formula  symmetry  functional  result
zirconium iron arsenide Zr₅Fe₄As₄  R3m, rhombohedral  r2SCAN  compression modulus 112 GPa
silver metagermanate  P2₁2₁2₁, orthorhombic  HSE06  V/N 14.7 Å³/atom
copper germanide Cu₄Ge  I4/m, tetragonal  r2SCAN  formation enthalpy 0.02 eV atom⁻¹
barium bismuth oxide Ba₄Bi₂O  I4mm, tetragonal  r²SCAN+rVV10  density 6.28 g/cc; energy above the convex hull of competing phases -60 meV atom⁻¹; cohesive energy 4.12 eV atom⁻¹